Formula & Symmetry & Functional & Remark & Highest-frequency Γ mode without LO–TO splitting [cm-1] \\
\hline
Hf$_2$Ni$_2$Zn$_3$ & C2/m, monoclinic & PET-OMat-S (machine-learned potential) & without LO-TO splitting & 258 \\
CrF$_6$Ge$_2$ & P-1, triclinic & rVV10 & without LO-TO splitting & 489 \\
AgAl$_4$Cu$_2$ & I4mm, tetragonal & PET-MAD-S 1.6 (machine-learned potential) & without LO-TO splitting & 300 \\
HgAsP & P3m1 & PBEsol & without LO-TO splitting & 405 \\
ordered In$_{0.8}$Ga$_{0.2}$N & Imm2, orthorhombic & PET-OMAD-S+D3(BJ) (machine-learned potential) & without LO-TO splitting & 627 \\
PtZn$_2$Zr & F-43m, cubic & SevenNet-l3i5 (machine-learned potential) & without LO-TO splitting & 165 \\
Ni$_3$V & P6$_3$/mmc, hexagonal & MACE-MPA-0 (machine-learned potential) & without LO-TO splitting & 269 \\
In8Te2Se3S3 & Cm & SevenNet-l3i5+D3(BJ) (machine-learned potential) & without LO-TO splitting & 268 \\
La$_3$Pd & Pnma, orthorhombic & SevenNet-l3i5 (machine-learned potential) & without LO-TO splitting & 108 \\
La4YSn3 & I4/mcm & MACE-MPA-0 (machine-learned potential) & without LO-TO splitting & 144 \\
Pb$_4$S$_4$SeSn & Imm2, orthorhombic & PET-OMat-S (machine-learned potential) & without LO-TO splitting & 216 \\
AlMn$_5$Nb$_4$ & P4/mmm, tetragonal & MACE-MPA-0 (machine-learned potential) & without LO-TO splitting & 305 \\
TiAuAl & F-43m & PET-OMAD-S (machine-learned potential) & without LO-TO splitting & 283 \\
HfN$_4$Sc$_4$ & R-3m, rhombohedral & MACE-MPA-0 (machine-learned potential) & without LO-TO splitting & 540 \\
Mo$_2$Nb$_3$W & Cmmm, orthorhombic & MACE-MPA-0 (machine-learned potential) & without LO-TO splitting & 245 \\
Ag$_3$RhZn$_4$ & P4/mmm, tetragonal & PBEsol & without LO-TO splitting & 208 \\